Calculated properties

compound, case, method, remark, result
thermal atomic layer deposition of PtSi on the silicon-terminated PtSi(011) surface (lattice parameters b < a < c) from PtCl₂(CO)₂ followed by SiCl₄ and then H₂, "doses: 10 Pa for 2 s then 100 Pa for 10 s then 100 Pa for 10 s, with 5 s purges", a mean-field microkinetic model on rev-vdW-DF2 (worse than guessing on published processes), "this model missed its lab check; growth from the precursor alone may be false; the model has no sink for the precursor's carbon, so any that stays limits growth; some by-products' volatility is assumed; saturation is unsure, as dense layers rebuild the surface; no growth of PtSi; that may be false, as this functional puts deposition too far uphill; not yet steady", net Pt deposition per ALD cycle at 200 °C 0.0085 atoms/nm²; net Si deposition per ALD cycle at 200 °C 0.00 atoms/nm²
"thermal ALD of Pt on Pt(111) from Pt(acac)2, then HCOOH", "doses: 10 Pa for 2 s then 100 Pa for 10 s, with 5 s purges, acac: acetylacetonate", a mean-field microkinetic model on rev-vdW-DF2 (worse than guessing on published processes), "this model missed its lab check; the model has no sink for the precursor's carbon, so any that stays limits growth; self-limited growth", net Pt deposition per ALD cycle at 400 °C 0.98 atoms/nm²